## zirconium(IV) silicate (space group I4₁/amd), tungsten in an interstitial position (Wᵢ), with the pure elements as reservoirs
rev-vdW-DF2 with HSE06 band edges results
remark: a lower state may be missing; not checked against measurements
midgap formation energy: 6.31 eV
defect charge state q (EF at midgap): 2 e

## 4H-SiC (space group P63mc), interstitial Au, with the pure elements as reservoirs
r²SCAN with HSE06 band edges results
remark: a lower state may be missing; not checked against measurements
midgap formation energy: 9.89 eV
defect charge state q (EF at midgap): 1 e

## β-trisilicon tetranitride (space group P6₃/m), yttrium dopant on a silicon site (Y_Si), with the pure elements as reservoirs
HSE results
remark: a hybrid suits this metal reservoir poorly; not checked against measurements
midgap formation energy: 1.63 eV
defect charge state q (EF at midgap): -1 e
E_f(q = 0, EF = E_VBM): 3.75 eV
E_f(q = -1, EF = E_VBM): 4.52 eV

## ζ-diniobium pentoxide, yttrium dopant on a niobium site (Y_Nb), with the pure elements as reservoirs
rev-vdW-DF2 with HSE06 band edges results
remark: not checked against measurements
midgap formation energy: 0.79 eV
defect charge state q (EF at midgap): -2 e

## corundum (aluminum(III) oxide), arsenic in an interstitial position (Asᵢ), with the pure elements as reservoirs
HSE results
remark: a lower state may be missing; not checked against measurements
midgap formation energy: 9.93 eV
defect charge state q (EF at midgap): 3 e
E_f(q = +3, EF = E_VBM): -2.24 eV
E_f(q = +1, EF = E_VBM): 6.29 eV
E_f(q = -1, EF = E_VBM): 17.77 eV

## wurtzite ZnO (space group P63mc), C on O's site, with the pure elements as reservoirs
rev-vdW-DF2 with HSE06 band edges results
remark: not checked against measurements
midgap formation energy: 7.32 eV
defect charge state q (EF at midgap): 1 e

## 2H-MoSe2 (space group P63/mmc), interstitial O, with the pure elements as reservoirs
r²SCAN+rVV10 with HSE06 band edges results
remark: a lower state may be missing; not checked against measurements
midgap formation energy: 0.06 eV
defect charge state q (EF at midgap): 0.00 e

## bixbyite yttrium sesquioxide, boron dopant on an oxygen site (B_O), with the pure elements as reservoirs
rev-vdW-DF2 with HSE06 band edges results
remark: not checked against measurements
midgap formation energy: 6.17 eV
defect charge state q (EF at midgap): 3 e

## 2H-MoS2 (space group P63/mmc), C on Mo's site, with the pure elements as reservoirs
r²SCAN+rVV10 with HSE06 band edges results
remark: not checked against measurements
midgap formation energy: 7.72 eV
defect charge state q (EF at midgap): -1 e

## wurtzite gallium mononitride, potassium in an interstitial position (Kᵢ), with the pure elements as reservoirs
r²SCAN with HSE06 band edges results
remark: a lower state may be missing; not checked against measurements
midgap formation energy: 7.36 eV
defect charge state q (EF at midgap): 1 e

## monoclinic zirconium(IV) oxide, gold dopant on a zirconium site (Au_Zr), with the pure elements as reservoirs
r²SCAN with HSE06 band edges results
remark: not checked against measurements
midgap formation energy: 11.57 eV
defect charge state q (EF at midgap): -1 e

## h-BN (space group P63/mmc), C on N's site, with the pure elements as reservoirs
HSE results
remark: not checked against measurements
midgap formation energy: 4.09 eV
defect charge state q (EF at midgap): -1 e
E_f(q = +1, EF = E_VBM): 4.26 eV
E_f(q = 0, EF = E_VBM): 4.37 eV
E_f(q = -1, EF = E_VBM): 6.85 eV